Crystal  Symmetry  Case  Theory  Remark  Result
InLaCa2Se2S2  P2/m  -  DFT (PBEsol)  -  energy of formation -1.7 eV/atom
Sr4Mg4GaSiSn2  Pm  -  PET-OMAD-S (machine-learned potential)  -  bulk modulus 35 GPa
Al3Cu4Ag  Pmma  neutral point defect Al_Ag, 32-atom cell, μi = μi(pure element)  hybrid DFT (HSE06)  doubtful: it includes the strain energy of another functional's geometry  defect formation energy -0.3 eV
ZrHfSbAs  P-3m1  (11-20) facet, thickness t = 9.7 Å  DFT (PBEsol)  -  surface energy 1.6 J/m2